First-principles data

SnSe, sheet, +1.2% biaxial strain in its plane / SevenNet-0 (machine-learned potential) / ΔE vs. the undeformed cell 1.750 meV per atom / average in-plane stress (tensile positive) 0.474 N/m
TlInS2-III (P63/mmc), +2% biaxial strain in the (11-20) plane / MACE-MPA-0 (machine-learned potential) / ΔE vs. the undeformed cell 4.476 meV per atom / mean in-plane stress (negative in compression) 1.418 GPa
Cu8Ag2TaY (R3m), +1% biaxial strain in the (0001) plane / SevenNet-l3i5 (machine-learned potential) / ΔE vs. the undeformed cell 1.651 meV per atom / mean in-plane stress (negative in compression) 1.826 GPa
gamma-GaSe (R3m), -1% biaxial strain in the (0001) plane / DFT (LDA) / ΔE vs. the undeformed cell 1.875 meV per atom / mean in-plane stress (negative in compression) -1.281 GPa
Y2CsCAs (P4mm), +0.5% biaxial strain in the (001) plane / DFT-PBE / ΔE vs. the undeformed cell 0.348 meV per atom / mean in-plane stress (negative in compression) 0.468 GPa
TiWO4 (Cmmm), +2.4% shear strain between [100] and [010] / PET-OMAD-S (machine-learned potential) / ΔE vs. the undeformed cell 0.608 meV per atom / τ 0.925 GPa
Ni3PtGe4 (Pm), +2.25% biaxial strain in the (100) plane, other dimensions held / MACE-MPA-0 (machine-learned potential) / ΔE vs. the undeformed cell 10.24 meV per atom / mean in-plane stress (negative in compression) 4.705 GPa
Zr2LaNaO6 (I-42m), -2% biaxial strain in the (001) plane / PET-MAD-S 1.6+D3(BJ) (machine-learned potential) / ΔE vs. the undeformed cell 10.41 meV per atom / mean in-plane stress (negative in compression) -6.456 GPa
Al4P2BiSb (Pmm2), +2.4% uniaxial strain along [010], other dimensions held / PBE+D3(BJ) / ΔE vs. the undeformed cell 5.265 meV per atom / longitudinal stress in uniaxial tension (+) or compression (−) 2.713 GPa
MgZn3O4 (P-4m2), +3% uniaxial strain along [110] / DFT-PBEsol / ΔE vs. the undeformed cell 2.041 meV per atom / longitudinal stress in uniaxial tension (+) or compression (−) 1.983 GPa
NbHfPb2O6 (P4/mmm), -1.2% biaxial strain in the (110) plane / PET-OMAD-S (machine-learned potential) / ΔE vs. the undeformed cell 4.536 meV per atom / mean in-plane stress (negative in compression) -4.585 GPa
4H-SiC, +1% biaxial strain in the (10-10) plane / SCAN / ΔE vs. the undeformed cell 3.735 meV per atom / mean in-plane stress (negative in compression) 5.567 GPa
VTa3O10 (Pm), +2% biaxial strain in the (001) plane / DFT-PBE / ΔE vs. the undeformed cell 7.350 meV per atom / mean in-plane stress (negative in compression) 4.321 GPa
Ni6PtPd (P4/mmm), +2.25% shear strain between [001] and [110] / EAM (force field) / ΔE vs. the undeformed cell 1.834 meV per atom / τ 2.227 GPa
Zn3CdS2Se2 (R3m), -1.2% biaxial strain in the (11-20) plane / DFT-r2SCAN / ΔE vs. the undeformed cell 2.422 meV per atom / mean in-plane stress (negative in compression) -1.440 GPa
GaIn7TeSe7 (P3m1), +1.5% shear strain between [11-20] and [1-100] / rev-vdW-DF2 / ΔE vs. the undeformed cell 0.434 meV per atom / τ 0.307 GPa
zinc-blende GeC, +3% biaxial strain in the (001) plane, other dimensions held / PET-OMat-S (machine-learned potential) / ΔE vs. the undeformed cell 24.89 meV per atom / mean in-plane stress (negative in compression) 10.23 GPa
Ti2SiGe (P21/m), +1% biaxial strain in the (001) plane, other dimensions held / PET-OMat-S (machine-learned potential) / ΔE vs. the undeformed cell 3.048 meV per atom / mean in-plane stress (negative in compression) 3.074 GPa
Hf2CN (R-3m), -0.5% uniaxial strain along [100] / CHGNet 0.3.0 (machine-learned potential) / ΔE vs. the undeformed cell 0.238 meV per atom / longitudinal stress in uniaxial tension (+) or compression (−) -1.164 GPa
BAs (P63/mmc), +1.5% uniaxial strain along [11-20] / rev-vdW-DF2 / ΔE vs. the undeformed cell 3.785 meV per atom / longitudinal stress in uniaxial tension (+) or compression (−) 4.421 GPa
FeNaO2 (C2/m), +2% uniaxial strain along [001] / DFT-r2SCAN (remark: doubtful) / ΔE vs. the undeformed cell 2.061 meV per atom / longitudinal stress in uniaxial tension (+) or compression (−) 3.356 GPa
SiO2 (P6222), +1% uniaxial strain along [0001], other dimensions held / DFT-r2SCAN / ΔE vs. the undeformed cell 0.693 meV per atom / longitudinal stress in uniaxial tension (+) or compression (−) 2.086 GPa
AlZn2V (P4/mmm), -2% biaxial strain in the (100) plane / PET-MAD-S 1.6 (machine-learned potential) / ΔE vs. the undeformed cell 7.514 meV per atom / mean in-plane stress (negative in compression) -4.594 GPa
Ge3Si3N8 (C2), -2% biaxial strain in the (010) plane / PET-OMat-S (machine-learned potential) / ΔE vs. the undeformed cell 8.240 meV per atom / mean in-plane stress (negative in compression) -6.107 GPa